1. monoclinic silver carbonate(001) surface, 4.9 Å film: r2SCAN surface energy 0.50 J/m²
2. BaLa₂HfO₆ (barium lanthanum hafnium oxide) in P2₁/c, (001) surface, 17.4 Å film: SevenNet-l3i5+D3(BJ) (machine-learned potential) surface energy 1.16 J/m²
3. CaBrCl in P2/m, (110) surface, 3.5 Å film: r2SCAN surface energy 0.34 J/m²
4. VNiSi in F-43m, (110) surface, 9.6 Å film: PBEsol surface energy 2.18 J/m²
5. intermetallic Ta₆Mo(001) surface in C2/m, 14.5 Å film: PET-OMAD-S (machine-learned potential) surface energy 2.95 J/m²
6. MoAlB MAB phase in Cmcm, (001) surface, 6.2 Å film: r2SCAN surface energy 2.94 J/m²
7. LiFeN (lithium iron nitride) in P6₃mc, (112̄0) surface, 4.4 Å film: PET-OMat-S (machine-learned potential) surface energy 1.33 J/m²
8. rhombohedral molybdenum diboride(112̄0) surface, 4.5 Å film: PET-OMat-S (machine-learned potential) surface energy 3.00 J/m²
9. GeSiO₄(100) surface in Cmmm, 6.1 Å film: LDA (remark: doubtful: it includes the strain energy of another functional's geometry) surface energy 1.29 J/m²
10. SnSiO₄(100) surface in Pmn2₁, 5.9 Å film: PBE+D3(BJ) (remark: doubtful: it includes the strain energy of another functional's geometry) surface energy 1.11 J/m²
11. CuCrSe2 in R3m, (11-20) surface, 3.7 Å film: PBEsol surface energy 0.47 J/m²
12. TiPtSi₂ (titanium platinum silicide) in Pmn2₁, (100) surface, 8.0 Å film: PET-OMAD-S (machine-learned potential) surface energy 1.36 J/m²
13. zircon-type LuVO4 in I41/amd, (110) surface, 7.5 Å film: r2SCAN surface energy 0.97 J/m²
14. InAlO3 in R3c, (11-20) surface, 10.3 Å film: rev-vdW-DF2 (remark: doubtful: it includes the strain energy of another functional's geometry) surface energy 1.50 J/m²
15. CdHfO₃ (cadmium hafnate) in R3c, (112̄0) surface, 5.5 Å film: r2SCAN surface energy 1.28 J/m²
16. WGeSi(001) surface in Cmcm, 9.2 Å film: PBE surface energy 1.90 J/m²
17. zinc-blende ZnSe in F-43m, (110) surface, 4.0 Å film: PBEsol surface energy 0.34 J/m² [measured: surface energy = 0.6 J/m² ((110) face, fracture energy, fracture experiments)]
18. GeSiN2O in P21, (001) surface, 4.8 Å film: MACE-MPA-0+D3(BJ) (machine-learned potential) surface energy 1.58 J/m²
19. GeO₂ (germanium dioxide) in I4₁/amd, (001) surface, 11.4 Å film: PBEsol surface energy 1.89 J/m²
20. C54 titanium digermanide(001) surface, 4.4 Å film: PBE surface energy 1.30 J/m²
21. HfTiGe₂Si₂(100) surface in C2, 6.5 Å film: PBEsol surface energy 1.81 J/m²
22. intermetallic Ag₂GaSn(112̄0) surface in P6̄m2, 4.8 Å film: r2SCAN (remark: doubtful: it includes the strain energy of another functional's geometry) surface energy 0.56 J/m²
23. LaNi₂As₂ (lanthanum nickel arsenide) in P4/nmm, (100) surface, 4.2 Å film: PBEsol surface energy 1.06 J/m²
24. ε-tantalum nitride(101̄0) surface in P6̄2m, 16.5 Å film: PET-OMAD-S (machine-learned potential) surface energy 2.50 J/m²
25. SnGeO₄(001) surface in P2₁/c, 10.2 Å film: rigid-ion Morse (force field) surface energy 1.95 J/m²
26. TiSiO₄ (titanium orthosilicate) in Cmmm, (100) surface, 9.4 Å film: rigid-ion Morse (force field) surface energy 2.02 J/m²
27. alpha-quartz silica(0001) surface in P3₂21, 5.5 Å film: PBE (remark: doubtful: it includes the strain energy of another functional's geometry) surface energy 2.19 J/m² [measured: SiO2 (quartz, P3121): mean surface energy = 0.78 J/m² (powder)]
28. zircon-type lutetium phosphate(110) surface in I4₁/amd, 7.2 Å film: PET-OMat-S+D3(BJ) (machine-learned potential) surface energy 1.23 J/m²
29. Cu₂ZnPbS₄ (copper zinc lead sulfide) in I4̄, (100) surface, 11.1 Å film: PBE surface energy 0.47 J/m²
30. SnS (tin monosulfide) in Pnma, (010) surface, 4.0 Å film: CHGNet 0.3.0 (machine-learned potential) surface energy 0.13 J/m²
31. hcp platinum(112̄0) surface in P6₃/mmc, 6.9 Å film: PBE surface energy 1.69 J/m² [measured: Pt (Fm-3m): mean surface energy = 2.28 J/m² (polycrystal)]
32. intermetallic Ni₃Cu(100) surface in I4/mmm, 5.3 Å film: SevenNet-l3i5 (machine-learned potential) surface energy 1.83 J/m²